DFT results

(Sr, Ge)-codoped w-GaN with Sr on 12.5% and Ge on 12.5% of cation sites, stress-free, one quasi-random Ga36Sr6Ge6N48 cell, uniform polarization reversal through the layered hexagonal structure; LDA (remark: not checked against measurements); ferroelectric switching barrier: 415.7 meV per formula unit; energy of the switched state referenced to the as-built state, dopants staying on the same sites: -6.3 meV per formula unit; spontaneous polarisation along c, taken as half the switched charge: 128.3 μC cm⁻²
wurtzite Al0.75Sc0.25N carrying Si on the cation sublattice at 8.33% site occupancy and C on the anion sublattice at 8.33% site occupancy, stress-free, one quasi-random Al32Sc12Si4C4N44 cell, lowest unconstrained path found for polarization reversal in 48 formula units; PBEsol (remark: not checked against measurements); ferroelectric switching barrier: 80.5 meV per formula unit
cation–anion codoped Pca2₁ Hf0.5Zr0.5O2 (Sc on 3.12% of cation sites, F on 1.56% of anion sites), stress-free, one quasi-random Zr16Hf15ScO63F cell, uniform polarization reversal with the polar and spacer layers swapping roles; r²SCAN (remark: not checked against measurements; another path to the same state is lower); ferroelectric switching barrier: 75.3 meV per formula unit
wz-ZnO with Y and compensating vacancies on 8.33% and 4.17% of the cation lattice sites, respectively, stress-free, one quasi-random Zn42Y4O48 cell, lowest unconstrained path found for polarization reversal in 48 formula units; r²SCAN (remark: not checked against measurements); ferroelectric switching barrier: 54.8 meV per formula unit
(Ga, La)-codoped w-AlN with Ga on 12.5% and La on 12.5% of cation sites, stress-free, one quasi-random Al36Ga6La6N48 cell, lowest unconstrained path found for polarization reversal in 48 formula units; PBEsol (remark: not checked against measurements); ferroelectric switching barrier: 49.3 meV per formula unit
(Mg, Hf)-codoped w-GaN with Mg on 8.33% and Hf on 8.33% of cation sites, (0001) film at 0% biaxial strain, one quasi-random Ga40Mg4Hf4N48 cell, uniform polarization reversal through the layered hexagonal structure; r2SCAN+rVV10 (remark: not checked against measurements); ferroelectric switching barrier: 439.3 meV per formula unit; energy of the switched state referenced to the as-built state, dopants staying on the same sites: 3.3 meV per formula unit; spontaneous polarisation along c, taken as half the switched charge: 126.7 μC cm⁻²
polar Pca2₁ phase of Hf0.5Zr0.5O2 with 3.12 cat.% Sr and compensating vacancies on 1.56% of O sites, (111) film at 0% biaxial strain, one quasi-random Zr16Hf15SrO63 cell, lowest unconstrained path found for polarization reversal in 32 formula units; LDA (remark: not checked against measurements); ferroelectric switching barrier: 39.9 meV per formula unit
wurtzite Al0.67Sc0.33N carrying Si on the cation sublattice at 4.17% site occupancy and C on the anion sublattice at 4.17% site occupancy, stress-free, one quasi-random Al30Sc16Si2C2N46 cell, lowest unconstrained path found for polarization reversal in 48 formula units; LDA (remark: not checked against measurements); ferroelectric switching barrier: 62.8 meV per formula unit
(Ca, Hf)-codoped w-Al0.75Sc0.25N with Ca on 8.33% and Hf on 8.33% of cation sites, stress-free, one quasi-random Al28Sc12Hf4Ca4N48 cell, lowest unconstrained path found for polarization reversal in 48 formula units; r²SCAN (remark: not checked against measurements); ferroelectric switching barrier: 51.2 meV per formula unit
(Li, Hf)-codoped w-GaN with Li on 2.08% and Hf on 4.17% of cation sites, stress-free, one quasi-random Ga45Hf2LiN48 cell, lowest unconstrained path found for polarization reversal in 48 formula units; r2SCAN+rVV10 (remark: not checked against measurements); ferroelectric switching barrier: 111.0 meV per formula unit
polar Pca2₁ phase of HfO2 with 12.5 cat.% Y and compensating vacancies on 3.12% of O sites, (001) film at -2% biaxial strain, one quasi-random Hf28Y4O62 cell, uniform polarization reversal with the polar and spacer layers swapping roles; PBEsol (remark: not checked against measurements; includes an atom's hop to another site); ferroelectric switching barrier: 48.2 meV per formula unit; energy of the switched state referenced to the as-built state, dopants staying on the same sites: 39.1 meV per formula unit; spontaneous polarisation along c, taken as half the switched charge: 46.4 μC cm⁻²
polar orthorhombic (Pca21) HfO2 with Li on 6.25% of the cation sites and compensating vacancies on 4.69% of the O sites, stress-free, one quasi-random Hf30Li2O61 cell, uniform polarization reversal with oxygen crossing the cation planes, through Pbcm; PBEsol (remark: not checked against measurements); ferroelectric switching barrier: 170.3 meV per formula unit; energy of the switched state referenced to the as-built state, dopants staying on the same sites: 23.9 meV per formula unit; spontaneous polarisation along c, taken as half the switched charge: 69.3 μC cm⁻²
(Zn, Si)-codoped w-GaN with Zn on 16.7% and Si on 16.7% of cation sites, (0001) film at +2% biaxial strain, one quasi-random Ga32Zn8Si8N48 cell, uniform polarization reversal through the layered hexagonal structure; r²SCAN (remark: not checked against measurements); ferroelectric switching barrier: 480.2 meV per formula unit; energy of the switched state referenced to the as-built state, dopants staying on the same sites: 1.5 meV per formula unit; spontaneous polarisation along c, taken as half the switched charge: 129.3 μC cm⁻²
wz-GaN alloyed with As at an anion fraction of 2.08%, stress-free, Ga48N47As cell, uniform polarization reversal through the layered hexagonal structure; PBEsol (remark: not checked against measurements); ferroelectric switching barrier: 468.9 meV per formula unit; energy of the switched state referenced to the as-built state, dopants staying on the same sites: 0.0 meV per formula unit; spontaneous polarisation along c, taken as half the switched charge: 132.4 μC cm⁻²
(Mg, Zr)-codoped w-GaN with Mg on 16.7% and Zr on 16.7% of cation sites, (0001) film at 0% biaxial strain, one quasi-random Ga32Mg8Zr8N48 cell, uniform polarization reversal through the layered hexagonal structure; r2SCAN+rVV10 (remark: not checked against measurements); ferroelectric switching barrier: 334.1 meV per formula unit; energy of the switched state referenced to the as-built state, dopants staying on the same sites: -1.3 meV per formula unit; spontaneous polarisation along c, taken as half the switched charge: 118.8 μC cm⁻²
cation-codoped polar orthorhombic HfO2 containing Sc (6.25% of cation sites) and P (6.25% of cation sites), stress-free, one quasi-random Hf28Sc2P2O64 cell, uniform polarization reversal through the tetragonal structure; LDA (remark: not checked against measurements; the tetragonal structure is distorted); ferroelectric switching barrier: 26.6 meV per formula unit; energy of the switched state referenced to the as-built state, dopants staying on the same sites: 17.5 meV per formula unit; spontaneous polarisation along c, taken as half the switched charge: 44.0 μC cm⁻²